| formula | case | method | remark | result |
|---|---|---|---|---|
| interface between HfSi₂ and Si(111), with Te segregated at the interface | - | DFT-r2SCAN | - | interface energy per unit area 1.22 J m-2 |
| interface between Sb and In₂AsP(001) | - | DFT-r2SCAN | - | interface energy per unit area 0.45 J m-2 |
| interface between HfPt₃ and diamond(001) | - | DFT-r2SCAN | - | interface energy per unit area 4.51 J m-2 |
| CuSbS₂(001)/Pb₂ZrTiO₆(110) [perovskite (100)] interface | - | r2SCAN+rVV10 | - | work of separation 0.73 J m-2; shortest film–substrate distance 2.11 angstrom; interfacial dipole energy 0.49 eV |
| interface between YPt₂ and 6H-SiC(0001) | - | DFT-r2SCAN | - | interface energy per unit area 1.25 J m-2 |
| interface between WB and N-terminated diamond(001) | - | r2SCAN with HSE06 band edges | this method failed its lab check | electron barrier height 3.19 eV; hole barrier height 2.11 eV |
| SrH₂(011)/ZnTe(110) interface | - | r2SCAN+rVV10 | - | work of separation 0.85 J m-2; shortest film–substrate distance 1.64 angstrom; interfacial dipole energy -0.93 eV |
| a-SiO₂ covered by BiHf | - | DFT-r2SCAN | a learned potential made the glass | Φm,eff 4.160 eV; work function Φ of the detached electrode 4.262 eV; work of adhesion Wad for rigid separation 0.121 J m-2 |
| vertical WS₂/WSeTe heterostructure of monolayers | - | HSE06 with r2SCAN's spin-orbit shift | - | calculated band gap of the bottom layer 1.493 eV; calculated band gap of the top layer 2.044 eV |
| Cmcm AgCuS(010) on Pm-3m SrTiO3(100) | - | r2SCAN+rVV10 | - | work of separation 0.45 J m-2; shortest film–substrate distance 2.62 angstrom; interfacial dipole energy -0.72 eV |
| interface between VH₂ and β-Ga₂O₃(100) | - | r2SCAN with HSE06 band edges | this method failed its lab check | electron barrier height 0.28 eV; hole barrier height 3.91 eV |
| junction between GaP₀.₆₂₅As₀.₃₇₅ and Cd₀.₁₈₇₅Zn₀.₈₁₂₅S (substrate: Al₀.₄₃₇₅Ga₀.₅₆₂₅P(110)) | - | HSE06+SOC | this method failed a lab check: barrier for electrons | conduction-band edge of the second layer above that of the first layer -0.184 eV |
| interface between FeB₄ and AlGaN₂(0001̄) | - | DFT-r2SCAN | - | interface energy per unit area 1.68 J m-2 |
| a-ZrO₂ covered by crystalline TiAlN₂, with 7 interfacial O atoms per nm² | - | r2SCAN with HSE06 band edges | a learned potential made the glass; doubtful | hole barrier height 1.894 eV |
| Pnma SrY2O4(001) on Pna21 CdP2(010) | - | r2SCAN+rVV10 with HSE06 band edges | - | valence-band edge of the film above that of the substrate -2.08 eV; conduction-band edge of the film above that of the substrate 1.11 eV |
| AgAlO₂(101̄0)/Ba₃In₂O₆(001) heterostructure | - | r2SCAN+rVV10 with HSE06 band edges | - | valence-band edge of the film above that of the substrate -0.74 eV; conduction-band edge of the film above that of the substrate 0.02 eV |
| Ag(001) bonded to Mg-terminated KMgF₃(001) | - | r2SCAN+rVV10 | - | interface distance d_int 2.71 angstrom |
| substitutional Sn on the Si site at the type-A NiSi₂/Si(111) interface | at a coverage of 1.95 × 10¹⁴ atoms cm⁻² | DFT-r2SCAN | an idealized interface; this method failed its lab check | energy of segregation from the silicon interior to the interface -0.17 eV; energy to transfer the dopant from the NiSi₂ interior to the interface -0.74 eV; transfer energy from bulk Si to bulk NiSi₂ 0.57 eV; ΔφBn, doped minus clean interface -0.10 eV |
| largely disordered NiTi on amorphous Al2O3 with 4.5 O/nm² between them | - | DFT-r2SCAN | a learned potential made the glass; this method failed its lab check | Φm,eff 3.860 eV |
| interface between Re₂P and InGaP₂(001) | - | DFT-r2SCAN | - | interface energy per unit area 1.30 J m-2 |
| a-LaTaO₄/Si heterojunction | - | r2SCAN with hybrid band edges | a learned potential made the glass; this method failed its lab check | electron injection barrier 1.59 eV; hole injection barrier 3.091 eV |
| TaN(101̄1) (P6̄m2)/PbTi₃O₇(100) interface | - | r2SCAN+rVV10 | this method failed a lab check: work of separation | work of separation 2.48 J m-2 |
| interface between CoSi₂ and Si(001), with Hf segregated at the interface | - | r2SCAN with HSE06 band edges | this method failed its lab check | electron barrier height 0.40 eV; hole barrier height 0.72 eV |
| Pt(100)/SnO(001) interface | - | r2SCAN+rVV10 | - | shortest film–substrate distance 2.76 angstrom; interfacial dipole energy 1.55 eV |